Q: What does PBEsol give for monoclinic Cd₂SSe (Cm, no. 8)?
A: The average volume per atom is 26.5 Å^3/atom.

In the lab, unstrained PtO2 (α, P-3m1) shows a highest zone-centre phonon of 560 cm⁻¹ (Eg, highest of Raman-active modes only, Raman scattering).
Task: estimate the PBE+D3(BJ) result for α-PtO2 (P-3m1) (+3.6% biaxial strain in the (0001) plane, other dimensions held) (remark: without LO-TO splitting).
Answer: maximum zone-center phonon frequency (no LO-TO splitting) 518 cm-1

Task: estimate the PBE+D3(BJ) result for orthorhombic Sn₂S₃Se (Pmc2₁, no. 26) (uniaxially strained by +2.4% along [010]).
Answer: CBM effective mass 0.34 m0

Task: estimate the PET-OMAD-S (machine-learned potential) result for monoclinic BiSbSe₃ (Cc, no. 9) (remark: doubtful: it relaxed to a cell whose proportions differ from the given one's by over 8%; without LO-TO splitting).
Answer: maximum zone-center phonon frequency (no LO-TO splitting) 194 cm-1